Within r2SCAN meta-GGA, cubic ScNiRuIn (space group #216) is found to have a bulk modulus of 151 GPa.

Within r2SCAN meta-GGA, tetragonal CaY$_{3}$Si$_{8}$ (space group #115) is found to have a bulk modulus of 82 GPa.

tetragonal Ir$_{2}$Pt (space group #139) was studied in r2SCAN meta-GGA, where its bulk modulus equals 332 GPa.

Within r2SCAN+rVV10, trigonal Mg$_{2}$ZrN$_{2}$ (space group #164) is found to have a bulk modulus of 121 GPa.

Within r2SCAN meta-GGA, monoclinic Ca$_{2}$PtGe$_{2}$ (space group #12) is found to have a bulk modulus of 72 GPa.

Within r2SCAN+rVV10, triclinic C$_{12}$H$_{16}$F$_{4}$O$_{4}$ (space group #2) is found to have a bulk modulus of 14 GPa.

NbHfO4 (space group P2_1/c, no. 14) was studied in r2SCAN meta-GGA, where its bulk modulus equals 235 GPa.

Within r2SCAN meta-GGA, hexagonal SrCo$_{3}$Si$_{2}$ (space group #191) is found to have a bulk modulus of 145 GPa.

triclinic C$_{11}$H$_{10}$Cu$_{2}$I$_{2}$N$_{2}$S (space group #2) was studied in r2SCAN+rVV10, where its bulk modulus equals 18 GPa.

cubic Y$_{3}$ZrO (space group #221) was studied in r2SCAN meta-GGA, where its bulk modulus equals 71 GPa.

Within r2SCAN meta-GGA, Sc3SiC3 (space group Cmcm) is found to have a bulk modulus of 149 GPa.

Within r2SCAN meta-GGA, hexagonal Ti$_{2}$Fe$_{12}$P$_{7}$ (space group #174) is found to have a bulk modulus of 180 GPa.

monoclinic CsGa$_{3}$S$_{5}$ (space group #14) was studied in r2SCAN+rVV10, where its bulk modulus equals 24 GPa.

Within r2SCAN meta-GGA, tetragonal BaY$_{2}$PtO$_{5}$ (space group #127) is found to have a bulk modulus of 150 GPa.

Within r2SCAN+U+rVV10, cubic C$_{3}$H$_{3}$MnNaO$_{6}$ (space group #198) is found to have a bulk modulus of 16 GPa.

orthorhombic La$_{3}$CoO$_{6}$ (space group #36) was studied in r2SCAN+U, where its bulk modulus equals 117 GPa.

triclinic CaS$_{2}$O$_{3}$·6H$_{2}$O (space group #2) was studied in r2SCAN+rVV10, where its bulk modulus equals 34 GPa.

Within r2SCAN+rVV10, triclinic C$_{10}$H$_{5}$IO$_{3}$ (space group #2) is found to have a bulk modulus of 15 GPa.

Within r2SCAN meta-GGA, monoclinic Ta$_{2}$Ni$_{7}$ (space group #12) is found to have a bulk modulus of 250 GPa.

Ca2NiIr2 (space group Immm) was studied in r2SCAN meta-GGA, where its bulk modulus equals 110 GPa.

Within r2SCAN meta-GGA, Mg2Ir2Ge (space group Immm) is found to have a bulk modulus of 132 GPa.

monoclinic KB$_{5}$O$_{7}$(OH)$_{2}$ (space group #14) was studied in r2SCAN meta-GGA, where its bulk modulus equals 37 GPa.

cubic Sr$_{4}$CrNb$_{3}$O$_{12}$ (space group #229) was studied in r2SCAN+U, where its bulk modulus equals 183 GPa.

Within r2SCAN meta-GGA, rhombohedral RhTi$_{3}$Te$_{6}$ (space group #148) is found to have a bulk modulus of 58 GPa.